DFT results

| Formula | Symmetry | Case | Method | Remark | Valence band maximum below the vacuum level [eV] |
|---|---|---|---|---|---|
| InAl2As3(11-20) | No. 156 | 8.2 Å film | PBEsol | - | 5.25 |
| In3Ga2P4As(11-20) | No. 160 | 6.2 Å film | PBE | - | 5.22 |
| SnZnSe2 | No. 160 | free-standing 2D crystal, 3 layers | PBE+D3(BJ) | doubtful | 4.01 |
| MgScGaO4(11-20) | No. 160 | 4.9 Å film | RPBE | - | 5.29 |
| HfZrO4 | P21 | (001) surface, 10.6 Å film | PBEsol | - | 4.11 |
| Li3AlGa2S6 | No. 5 | free-standing 2D crystal, 2 layers | PBE+D3(BJ) | - | 6.81 |
| MgS2(11-20) | No. 166 | 3.9 Å film | vdW-DF-cx | - | 5.57 |
| SnGeSi(11-20) | No. 156 | 4.2 Å film, hydrogen-capped | r2SCAN | - | 5.11 |
| Re3Te2Se2Br | No. 2 | free-standing 2D crystal, 1 layer | PBE+D3(BJ) | - | 5.75 |
| GeSi5(100) | No. 44 | 7.8 Å film, hydrogen-capped | LAK | - | 4.95 |
| wurtzite BP | P63mc | (10-10) surface, 5.5 Å film | HSE06 | - | 5.94 |
| ordered Mg0.5Zn0.5O(11-20) | No. 156 | 4.9 Å film | PBE | - | 5.67 |
| ZrSiO4(100) | No. 119 | 5.6 Å film | RPBE | - | 5.69 |
| HfSiO4(010) | No. 65 | 6.5 Å film | PBEsol | - | 7.36 |
| GeSSe | P3m1 | sheet, 1 layer | HSE06 | doubtful | 6.42 |
| Cd2Hg2SeTe3(11-20) | No. 156 | 4.5 Å film | AM05 | - | 5.38 |